We ran r²SCAN-D4/SMD//B3LYP-D4 on the Si(NH2)3-NHSiH3 + 2 HF reaction in water (Si–N cleavage, silicon nitride cluster model) (associative mechanism, 3 additional explicit waters, preformed etchant complex at 1 mol/L) (remark: this method missed its lab check) and found that its Gibbs energy of the reactant complex relative to the separated reactants (25 °C) is -17.0 kJ/mol, its Gibbs energy of the first transition state relative to the separated reactants (Si-F forms, 25 °C) is 5.8 kJ/mol, its Gibbs energy of the first intermediate relative to the separated reactants (adduct, 25 °C) is -56.1 kJ/mol, its Gibbs energy of the second transition state relative to the separated reactants (2 H transfers, 25 °C) is -57.1 kJ/mol, its Gibbs energy of the second intermediate relative to the separated reactants (adduct, 25 °C) is -85.2 kJ/mol and its Gibbs energy of the third transition state relative to the separated reactants (Si-F forms, 25 °C) is -60.4 kJ/mol. We ran ωB97M-V//PBE0-D3(BJ) on the gas-phase reaction AlH3 → AlH2 + H (remark: not checked against measurements) and found that its bond dissociation enthalpy at 298 K is 359.7 kJ/mol, its Gibbs energy of reaction at 298 K and 1 bar is 324 kJ/mol, its Gibbs energy of reaction at 500 K and 1 bar is 299 kJ/mol and its Gibbs energy of reaction at 700 K and 1 bar is 273 kJ/mol. We ran binary-encounter-Bethe (BEB) theory on Hartree-Fock orbitals with an ωB97M-V threshold on gaseous Hf(EtCp) (name: (ethylcyclopentadienyl)hafnium) (remark: not checked against measurements; its ionization threshold is unsure; Hartree-Fock's electronic state may differ from DFT's) and found that its total electron-impact ionization cross section at 8 eV is 1.46 Å², its total electron-impact ionization cross section at 10 eV is 3.09 Å², its total electron-impact ionization cross section at 12 eV is 4.86 Å², its total electron-impact ionization cross section at 15 eV is 7.15 Å², its total electron-impact ionization cross section at 20 eV is 11.4 Å² and its total electron-impact ionization cross section at 30 eV is 17.1 Å². When the reaction O-H* + HfCp(NMe2)3 → O-Hf(C5H5)(NMe2)2* + HNMe2 (HfCp(NMe2)3 = (cyclopentadienyl)tris(dimethylamido)hafnium) at a full inhibitor layer of acetylacetone (enol) (bound by Hacac + OH* → C5H7O2* + H2O; 3.3 per nm²) on a-HfO2 (6.7 OH/nm²) (1.19 nm² supercell, gas pressure 10 Pa) is calculated with transition-state theory on optB88-vdW//r²SCAN+rVV10 (remark: not checked against measurements; a higher saddle may lie on the way; a surface atom is drawn up, over an unknown barrier; an unconfirmed saddle; one patch of a glass that a learned potential made; with estimated vibrations), the Arrhenius activation energy of the reaction from the adsorbed state (250 °C) is 2.09 eV, the log10 of the rate constant of the reaction from the adsorbed state in s⁻¹ (250 °C) is -12.0, the log10 of the reverse rate constant in s⁻¹ (250 °C) is 5.5 and the log10 of the reaction probability per collision (250 °C) is -22.6. We ran DFT (r2SCAN) on a Zn atom (neighbours O at 1.93, 1.95 and 2.00 Å; H at 1.69 Å; nearest metal Zn at 3.02 Å; 1.69 Å from the defect) at interstitial H (charge 0; as H on metal; nearest metals Zn at 1.6 Å, Zn at 1.7 Å, Ga at 2.6 Å, Zn at 2.7 Å and Zn at 2.9 Å) in a-GaZnO (Ga:Zn = 1:2) (remark: a learned potential made the glass; the structure isn't a minimum in HSE06; this form is never the stable one in HSE06) and found that its net s spin on the atom (in its PAW sphere) is -0.004 electrons, its net p spin on the atom (in its PAW sphere) is 0.003 electrons and its net d spin on the atom (in its PAW sphere) is 0.042 electrons. When HCl adsorbed on bare Cu(111) (coverage 1.14 per nm², intact) is calculated with RPA@PBEsol//r²SCAN+rVV10 (remark: not checked against measurements), the adsorption energy (negative if bound) is -0.05 eV. When Ge_Si at the (111) CTB in silicon carbide (space group F-43m, no. 216) (rotation-type twin, total supercell charge 0) is calculated with DFT (r2SCAN) (remark: not checked against measurements), the segregation energy (on the site nearest the fault plane, negative if bound) is -0.018 eV and the change in the fault energy per 1% of sites (estimated for a dilute random solution) is 0.2 mJ/m². When one Sb atom on free-standing graphene with a divacancy whose 4 rim atoms are each terminated by one H (at the top of the penetration barrier) is calculated with r²SCAN+rVV10, the distance from the sheet's mid-plane is 0.00 Å, the Bader charge of Sb is 1.24 e, the Hirshfeld moment of Sb is 0.76 μB, the net spin moment is 1 μB, the shortest Sb-C distance is 2.19 Å and the deformation energy of the sheet is 6.12 eV. When CH2NCH adsorbed on Ni/Si-terminated NiSi(010) (axes b < a < c) is calculated with r²SCAN+rVV10//rev-vdW-DF2 (remark: the same calculation in rev-vdW-DF2 missed its lab check), the formation energy (against CH4(g), NH3(g) and H2(g)) is 2.00 eV. We ran scalar-relativistic CCSD(T) on the Ar + Zn system (two neutral atoms in free space) (lowest state found, classical two-body scattering using the repulsive portion of V(R), COM collision energy) (remark: not checked against measurements) and found that its momentum-transfer cross section (at 100 eV) is 3.38 Å², its momentum-transfer cross section (at 300 eV) is 1.93 Å², its momentum-transfer cross section (at 1000 eV) is 1.01 Å² and its momentum-transfer cross section (at 3000 eV) is 0.488 Å². We ran optB88-vdW//r²SCAN+rVV10 on the reaction [C4H10O3P]* + Mo(CO)6 → [C4H10O3P]Mo(CO)5* + CO at a full inhibitor layer of butylphosphonic acid (bound by BuPO3H2 + OH* → PC4H10O3* + H2O; 3.4 per nm²), less one molecule per cell, on a-SiO2 (4.1 OH/nm²) (cell footprint 1.45 nm²) (remark: not checked against measurements; one patch of a glass that a learned potential made; the slab has a lower form) and found that its reaction energy (from the separated reactants to the adsorbed products) is -0.43 eV. When gaseous OPh⁻ (singlet, anion of: phenoxyl radical) is calculated with ωB97X-D3(BJ), the Hirshfeld charge on the O atom is -0.46 e, the Hirshfeld charge on the C atom that bears no H is 0.00 e, the least positive Hirshfeld charge on one CH group is -0.15 e and the most positive Hirshfeld charge on one CH group is -0.08 e. We ran hybrid DFT (HSE06) on the C–F complex (C_{i}–F_{i}) in silicon-I (charge 0, spin 1/2, about Cs symmetry, nucleus: Si with 4 Si at 2.32 to 2.36 Å, 3.29 Å from the atom with the most spin, mean of 2 alike) (remark: sensitive to the k-mesh) and found that its net spin on the atom (in its Voronoi cell) is 0.033 electrons, its net s spin on the atom (in its PAW sphere) is 0.004 electrons, its net p spin on the atom (in its PAW sphere) is 0.013 electrons and its net d spin on the atom (in its PAW sphere) is 0.001 electrons. We ran transition-state theory on r²SCAN+rVV10 on the reaction MoO2Cl2 → MoO2Cl* + Cl* at a full inhibitor layer of hexafluoroacetylacetone (enol) (bound by Hhfac → C5HO2F6* + ½ H2; 2.8 per nm²) on TiN (100), bare (1.78 nm² supercell, gas pressure 10 Pa) (remark: not checked against measurements; an unconfirmed saddle; its electronic state is in doubt; with estimated vibrations) and found that its Arrhenius activation energy of the reaction from the adsorbed state (400 °C) is 0.58 eV, its log10 of the prefactor of the reaction from the adsorbed state in s⁻¹ (400 °C) is 10.5, its log10 of the rate constant of the reaction from the adsorbed state in s⁻¹ (400 °C) is 6.2 and its log10 of the forward rate per site in s⁻¹, ignoring the reverse reaction (400 °C) is -4.1. We ran DFT (r2SCAN) on t-HfO2:Ca (P42/nmc) with 3.12% Ca on the cation sublattice and 1.56% charge-compensating V_O on the O sublattice (Hf31CaO63 SQS supercell, one configuration, matched to the polar phase's (111) plane at -2% biaxial strain, own lowest-energy orientation) (remark: the same calculation in r2SCAN+rVV10 missed its lab check; the tetragonal cell is distorted, and is tetragonal only on average) and found that its energy relative to the polar Pca21 film is 20.2 meV per formula unit. When Lu,Nb co-doped antipolar orthorhombic Pbca HfO2 with 12.5% Lu and 12.5% Nb on the cation sites (fully relaxed, single Hf24Lu4Nb4O64 SQS) is calculated with DFT (r2SCAN) (remark: not checked against measurements), the energy relative to the polar Pca21 phase is -12.6 meV per formula unit.